Crystal  Theory  Remark  Result
the gas-phase protolysis TiBr4 + CH3C(O)OH → Ti(CH3C(O)O)Br3 + HBr  r2SCAN-D4//ωB97X-D3(BJ)  the same calculation in ωB97M-V missed its lab check on activation energies  ΔH‡ (298 K, singlet path, vs. separated reactants) 6.8 kJ mol⁻¹
gas-phase abstraction NbH3Cp2 + CH3 → NbH2Cp2 + CH4  PBE0-D3(BJ)//ωB97X-D3(BJ)  the same calculation in ωB97M-V missed its lab check on activation energies  activation enthalpy at 298 K relative to the separated reactants on the doublet surface -2.4 kJ mol⁻¹